DFT results

With r²SCAN, we obtain for a Co substitutional on Au (CoAu) in Au2In2Pd3 (R-3m) (1 in 8) a lattice constant a of 4.546 Å, a lattice constant c of 20.22 Å, a mean distance from the doped site to its 11 nearest neighbours of 2.838 Å and a change in volume per atom of -1.330 %.